silver copper lead selenide AgCu2PbSe4 (I-42m); SevenNet-l3i5 (machine-learned potential); shear modulus (Hill average) 10.06 GPa; Young's modulus (Hill average) 28.34 GPa; elastic constant C11 58.37 GPa; elastic constant C12 47.09 GPa; elastic constant C13 48.54 GPa; elastic constant C33 64.90 GPa